Task: estimate the r²SCAN + spin-orbit coupling result for CB electrons in monoclinic Ba2 Br1 P7 in P2_1/m, #11.
Answer: absolute Seebeck coefficient S(T = 900 K) at doping level N = 1e+18 cm⁻³ -693 μV K⁻¹, absolute Seebeck coefficient S(T = 900 K) at doping level N = 1e+19 cm⁻³ -495 μV K⁻¹, absolute Seebeck coefficient S(T = 900 K) at doping level N = 1e+20 cm⁻³ -300 μV K⁻¹ and absolute Seebeck coefficient S(T = 900 K) at doping level N = 1e+21 cm⁻³ -125 μV K⁻¹